{"formula": "Mo₆AgSe₈", "sg": "R-3", "case": "geometry optimized at the r²SCAN level", "xc": "HSE06 + Boltzmann transport with a constant mean free path", "remark": "the same calculation in r2SCAN missed its lab check", "1/(e·abs(mean RH)) at 295 K [×10²² cm⁻³]": 1.50, "μH(295 K) per nm of mean free path [cm²/(V s)]": 1.00}
{"formula": "In₂Rh₃S₂", "sg": "R-3m", "case": "geometry optimized at the r²SCAN level", "xc": "HSE06 + Boltzmann transport with a constant mean free path", "remark": "the same calculation in r2SCAN missed its lab check", "1/(e·abs(mean RH)) at 295 K [×10²² cm⁻³]": 1.16, "μH(295 K) per nm of mean free path [cm²/(V s)]": 2.57}
{"formula": "RuLaSi₃", "sg": "I4mm", "case": "geometry optimized at the r²SCAN level", "xc": "HSE06 + Boltzmann transport with a constant mean free path", "remark": "the same calculation in r2SCAN missed its lab check", "1/(e·abs(mean RH)) at 295 K [×10²² cm⁻³]": 4.82, "μH(295 K) per nm of mean free path [cm²/(V s)]": 0.751}
{"formula": "Os₂LuSi₂", "sg": "I4/mmm", "case": "geometry optimized at the r²SCAN level", "xc": "r2SCAN with spin–orbit coupling + Boltzmann transport with a constant mean free path", "remark": "the same calculation in r2SCAN missed its lab check", "1/(e·abs(mean RH)) at 295 K [×10²² cm⁻³]": 3.72, "μH(295 K) per nm of mean free path [cm²/(V s)]": 1.33}